DFT results

| compound | space group | system | theory | remark | result |
|---|---|---|---|---|---|
| MgO | - | Pd substitutional on Mg, charge +1, spin 1/2, about D4h symmetry, nucleus: Pd with 6 O at 2.05 to 2.21 Å, part of the defect and with the most spin | DD-PBE0 on HSE06 geometries | - | net spin on the atom (in its Voronoi cell) 0.632 electrons |
| unsupported (01-12) slab of corundum-type α-Al2O3 (space group R-3c) containing 8 cation layers | - | indexed using lattice constants 4.8 × 4.8 × 13.0 Å, O-to-N exchange, 1 × (3 O out, 2 N in) per face per lateral cell of 24 Å² | r²SCAN+rVV10 | not checked against measurements | change from the bulk in the spacing between cation layers 1 and 2 (counted from the surface, mean of both faces) -5.1 %; change from the bulk in the spacing between cation layers 2 and 3 (counted from the surface, mean of both faces) -3.3 %; change from the bulk in the spacing between cation layers 3 and 4 (counted from the surface, mean of both faces) 2.7 %; change from the bulk in the spacing between cation layers 4 and 5 (counted from the surface, mean of both faces) -0.6 % |
| bare In0.5Ga0.5As (110) substrate | - | reacted SiH2I2 (split into H2ISi (on As) and I (on In)), at a coverage of 0.69/nm² | r²SCAN on r²SCAN+rVV10 geometries | the alloy is an ordered stand-in; other products may be lower | shift of the vacuum level by the adsorbate (relative to the adsorbate-free surface) 0.15 eV |
| RuAl | Pm-3m, No. 221 | vacancy-assisted Sc migration, initial Sc substitution on the Ru sublattice with an Ru vacancy, most stable pair places Sc on an Al site, chemical-potential bounds set by the pure elements or zero vacancy formation energy, no other compounds considered | r2SCAN | this method missed its lab check; an upper bound; diffusion in real samples may be far faster | activation energy of diffusion with equilibrium vacancies (Ru-rich) 3.82 eV; activation energy of diffusion with equilibrium vacancies (Al-rich) 2.39 eV |